Computed values

According to RPBE on rescaled r2SCAN geometries, an unsupported (100) film with a thickness of 1.22 nm, made of PtAl intermetallic (P2<sub>1</sub>3) (10 atomic layers thick, Al/Pt termination on both sides, each cut 0.92 Å above the adjacent Al/Pt layer, ordered N adsorption on the top side at a coverage of 4.2 atoms/nm²) (remark: not checked against measurements) has an adsorption energy per N atom relative to ½ N<sub>2</sub> (negative = bound, no ZPE) of 1.00 eV. At the DFT (r2SCAN) level, a free-standing 1.13 nm thick (11-20) film of MoP (P-6m2) (7 atomic layers, with 5.6 N atoms/nm² adsorbed in an ordered layer on the top face) (remark: not checked against measurements; magnetic here, unlike the bulk, perhaps spuriously) shows an adsorption energy per N atom relative to ½ N<sub>2</sub> (negative = bound, no ZPE) of -0.50 eV. According to RPBE on rescaled r2SCAN geometries, an unsupported (001) film with a thickness of 1.17 nm, made of TaAs (tantalum arsenide) (I4<sub>1</sub>md) (8 atomic planes, different top and bottom terminations (top: Ta), ordered array of 8.4 N adatoms per nm² on the upper surface) (remark: not checked against measurements) has an adsorption energy per N atom relative to ½ N<sub>2</sub> (negative = bound, no ZPE) of -1.10 eV.